DFT results

HSE06 on r2SCAN geometries run on amorphous oxide with a metal composition of In:Ga:Zn = 2:1:1, In atom (bonded to 5 O and 1 H; to 6 O without the defect; 2.04 Å from the defect) at an O vacancy holding one H (charge +1; as H on metal; the missing O was bonded to 1 In, 1 Ga and 1 Zn; nearest metals Zn at 1.7 Å, In at 2.1 Å, Ga at 2.5 Å, Ga at 3.0 Å and Zn at 3.6 Å) (remark: such values missed their lab check, which had only other elements; a learned potential made the glass; includes a lasting rearrangement of the glass) finished: ¹¹⁵In quadrupolar coupling constant C_Q = -141 MHz
LAK on r2SCAN geometries run on amorphous In2O3, In atom (bonded to 5 O at 2.07 to 2.18 Å), defect-free, quenched sample 4 (remark: such values missed their lab check, which had only other elements; a learned potential made the glass) finished: ¹¹⁵In quadrupolar coupling constant C_Q = 205 MHz
DFT-r2SCAN run on non-crystalline InGaZnO4 formed by cooling at 270 kelvin per picosecond, In atom (bonded to 6 O; 3.06 Å from the defect) at interstitial H (charge -1; as H on metal; nearest metals Zn at 1.6 Å, In at 1.9 Å, Zn at 2.9 Å, In at 3.1 Å and Ga at 3.2 Å) (remark: such values missed their lab check, which had only other elements; a learned potential made the glass; usually not the lowest form at this charge) finished: ¹¹⁵In quadrupolar coupling constant C_Q = -141 MHz, asymmetry ηQ of the quadrupole coupling tensor = 0.75
r2SCAN with semicore states run on amorphous oxide with a metal composition of In:Ga:Zn = 3:1:1, In atom (bonded to 6 O at 2.04 to 2.40 Å), quenched sample no. 3, free of defects (remark: such values missed their lab check, which had only other elements; a learned potential made the glass) finished: ¹¹⁵In quadrupolar coupling constant C_Q = 300 MHz
HSE06 on r2SCAN geometries run on amorphous oxide of In and Zn in the atomic ratio 1:1, In atom (bonded to 5 O; 2.09 Å from the defect) at an O vacancy (charge +2; the missing O was bonded to 2 In and 1 Zn; nearest metals In at 2.1 Å, Zn at 2.2 Å, In at 2.3 Å, Zn at 2.9 Å and In at 2.9 Å) (remark: such values missed their lab check, which had only other elements; a learned potential made the glass; the sign means little, as η is near 1) finished: ¹¹⁵In quadrupolar coupling constant C_Q = 271 MHz
DFT-r2SCAN run on amorphous oxide with a metal composition of In:Ga:Zn = 5:1:3, In atom (bonded to 6 O; 3.68 Å from the defect) at interstitial H (charge +1; as a hydroxyl; nearest metals Zn at 2.4 Å, In at 2.6 Å, Ga at 2.6 Å, In at 2.8 Å and In at 3.1 Å) (remark: such values missed their lab check, which had only other elements; a learned potential made the glass; the sign means little, as η is near 1) finished: ¹¹⁵In quadrupolar coupling constant C_Q = 118 MHz, asymmetry ηQ of the quadrupole coupling tensor = 0.93
LAK on r2SCAN geometries run on amorphous In-Ga-Zn oxide (In:Ga:Zn = 1:1:2), In atom (bonded to 5 O; 2.78 Å from the defect) at interstitial H (charge -1; as a hydroxyl; nearest metals Zn at 2.5 Å, Zn at 2.5 Å, Zn at 2.6 Å, Ga at 2.7 Å and In at 2.8 Å) (remark: such values missed their lab check, which had only other elements; a learned potential made the glass; metals trap two of the electrons, and in HSE06 such forms are almost never as stable as charge +1; includes a lasting rearrangement of the glass) finished: ¹¹⁵In quadrupolar coupling constant C_Q = 244 MHz
DFT-r2SCAN run on amorphous oxide with a metal composition of In:Ga:Zn = 10:1:1, In atom (bonded to 6 O; 3.71 Å from the defect) at an O vacancy (charge +2; the missing O was bonded to 4 In; nearest metals In at 2.3 Å, In at 2.4 Å, In at 2.4 Å, In at 2.8 Å and In at 3.4 Å) (remark: such values missed their lab check, which had only other elements; a learned potential made the glass) finished: ¹¹⁵In quadrupolar coupling constant C_Q = -248 MHz, asymmetry ηQ of the quadrupole coupling tensor = 0.80